First-principles data

With r²SCAN and HSE06, we obtain for MnAl2Se2S2 (C2) (remark: signs depend on the cell's orientation) an e34 component of the piezoelectric stress tensor of 0.11 C/m2 and an e36 component of the piezoelectric stress tensor of -0.01 C/m2.

Calculations on V5RbS8 (Cm) with r²SCAN+U and HSE06 (remark: signs depend on the cell's orientation) yield an e11 component of the piezoelectric stress tensor of 0.89 C/m2, an e12 component of the piezoelectric stress tensor of 0.86 C/m2, an e13 component of the piezoelectric stress tensor of 0.45 C/m2, an e14 component of the piezoelectric stress tensor of 0.11 C/m2, an e15 component of the piezoelectric stress tensor of 0.17 C/m2 and an e16 component of the piezoelectric stress tensor of -0.07 C/m2.

With r²SCAN+U and HSE06, we obtain for WInMg2O6 (P1) (remark: signs depend on the cell's orientation) an e31 component of the piezoelectric stress tensor of -0.18 C/m2, an e32 component of the piezoelectric stress tensor of -0.19 C/m2, an e33 component of the piezoelectric stress tensor of -0.36 C/m2, an e34 component of the piezoelectric stress tensor of 0.06 C/m2, an e35 component of the piezoelectric stress tensor of 0.44 C/m2 and an e36 component of the piezoelectric stress tensor of -0.29 C/m2.

Calculations on MgCdTe2 (Pmc21) with r²SCAN+rVV10 and r²SCAN (remark: signs depend on the cell's orientation) yield an e15 component of the piezoelectric stress tensor of 0.10 C/m2, an e24 component of the piezoelectric stress tensor of 0.10 C/m2, an e31 component of the piezoelectric stress tensor of 0.12 C/m2, an e32 component of the piezoelectric stress tensor of 0.11 C/m2 and an e33 component of the piezoelectric stress tensor of -0.17 C/m2.